PET-OMat-S (machine-learned potential) run on tetragonal MoPt4 (#87), +1% biaxial (001) strain at constant perpendicular cell length (remark: without LO-TO splitting) finished: highest Γ-point phonon frequency = 158 cm-1